With HSE06-D3(BJ)//r2SCAN+rVV10, we obtain for the reaction CH2CH(CH3)2* → H* + CH2C(CH3)2(g) (β-hydride elimination; the group's β H atom goes to the Si atom that bore the alkyl) at the two atoms of one dimer (Si-CH2CH(CH3)2 and Si-H) on (001)-oriented Si with an otherwise H-saturated 2×1 surface reconstruction (simulation cell of area 2.36 nm²) (remark: its k-points omit Γ, so the gap may be too wide) a lowest unoccupied level of the slab (after the step, with any gaseous product gone, relative to vacuum) of -3.22 eV.